According to DFT (r2SCAN), an ordered alloy with Si on 1 of 8 P sites in InP (indium phosphide) (F-43m) (In8P7Si (F-43m), uncharged cell, pure shear stress on (111) along [11-2], other stresses zero) has a separation of the indium–phosphorus neighbours most extended by the load when sheared to 38.5% strain of 2.661 Å and a separation of the indium–phosphorus neighbours most extended by the load when sheared to 42% strain of 2.680 Å.